First-principles data

DFT (r2SCAN) run on tetragonal YSc2In (No. 123) finished: yttrium 4d density of states at the Fermi energy per eV per yttrium atom = 0.66, scandium 3d density of states at the Fermi energy per eV per scandium atom = 1.00, indium 5s density of states at the Fermi energy per eV per indium atom = 0.004, indium 5p density of states at the Fermi energy per eV per indium atom = 0.17
DFT (r2SCAN) run on triclinic RhV4S8 (No. 2) finished: rhodium 4d density of states at the Fermi energy per eV per rhodium atom = 0.17, vanadium 3d density of states at the Fermi energy per eV per vanadium atom = 0.33, sulfur 3p density of states at the Fermi energy per eV per sulfur atom = 0.052
DFT (r2SCAN) run on orthorhombic SrIr (No. 63) finished: strontium 4d density of states at the Fermi energy per eV per strontium atom = 0.23, iridium 5d density of states at the Fermi energy per eV per iridium atom = 0.45
DFT (r2SCAN) run on tetragonal Hf3Ge (No. 86) finished: hafnium 5d density of states at the Fermi energy per eV per hafnium atom = 0.86, germanium 4s density of states at the Fermi energy per eV per germanium atom = 0.016, germanium 4p density of states at the Fermi energy per eV per germanium atom = 0.15
DFT (r2SCAN) run on hexagonal CaPt6Ga4 (No. 187) finished: calcium 3d density of states at the Fermi energy per eV per calcium atom = 0.27, platinum 5d density of states at the Fermi energy per eV per platinum atom = 0.25, gallium 4s density of states at the Fermi energy per eV per gallium atom = 0.069, gallium 4p density of states at the Fermi energy per eV per gallium atom = 0.25
r²SCAN+rVV10 run on monoclinic La6AsP2Se3 (No. 12) finished: lanthanum 5d density of states at the Fermi energy per eV per lanthanum atom = 0.60, lanthanum 4f density of states at the Fermi energy per eV per lanthanum atom = 0.096, arsenic 4s density of states at the Fermi energy per eV per arsenic atom = 0.001, arsenic 4p density of states at the Fermi energy per eV per arsenic atom = 0.073, phosphorus 3p density of states at the Fermi energy per eV per phosphorus atom = 0.056, selenium 4p density of states at the Fermi energy per eV per selenium atom = 0.061
DFT (r2SCAN) run on tetragonal CaY5Ag4 (No. 123) finished: calcium 3d density of states at the Fermi energy per eV per calcium atom = 0.63, yttrium 4d density of states at the Fermi energy per eV per yttrium atom = 0.90, silver 4d density of states at the Fermi energy per eV per silver atom = 0.056
r²SCAN+U+rVV10 run on monoclinic Cs3Fe2Cl8 (No. 12) finished: iron 3d density of states at the Fermi energy per eV per iron atom = 3.96, chlorine 3p density of states at the Fermi energy per eV per chlorine atom = 0.22
DFT (r2SCAN) run on Ti3Fe3N (Fd-3m) finished: titanium 3d density of states at the Fermi energy per eV per titanium atom = 0.57, iron 3d density of states at the Fermi energy per eV per iron atom = 0.38, nitrogen 2p density of states at the Fermi energy per eV per nitrogen atom = 0.035
DFT (r2SCAN) run on monoclinic YRhAs (No. 11) finished: yttrium 4d density of states at the Fermi energy per eV per yttrium atom = 0.43, rhodium 4d density of states at the Fermi energy per eV per rhodium atom = 0.89, arsenic 4s density of states at the Fermi energy per eV per arsenic atom = 0.014, arsenic 4p density of states at the Fermi energy per eV per arsenic atom = 0.35
DFT (r2SCAN) run on rhombohedral MgGa12Al6 (No. 166) finished: gallium 4s density of states at the Fermi energy per eV per gallium atom = 0.079, gallium 4p density of states at the Fermi energy per eV per gallium atom = 0.30, aluminum 3p density of states at the Fermi energy per eV per aluminum atom = 0.18
DFT (r2SCAN) run on orthorhombic Ca3PtCu (No. 59) finished: calcium 3d density of states at the Fermi energy per eV per calcium atom = 0.39, platinum 5d density of states at the Fermi energy per eV per platinum atom = 0.12, copper 3d density of states at the Fermi energy per eV per copper atom = 0.052